Simulation summary

We ran r2SCAN meta-GGA on C on Al's site next to a vacancy of O in alpha-Al2O3 in R-3c (remark: C_Al–v_O(-1) can rearrange into a lower defect; C_Al–v_O can rearrange into a lower defect) and found that its metastable (0/-) level relative to the valence band maximum is 3.53 eV. We ran HSE06 hybrid DFT on In substituting for Hf complexed with Y substituting for Hf (InHf–YHf) in monoclinic HfO2 in No. 14 (remark: the host may rearrange around In_Hf–Y_Hf(0)) and found that its metastable (0/-) level relative to the valence band maximum is 1.52 eV and its metastable (0/-) level's depth below the conduction band minimum is 4.16 eV.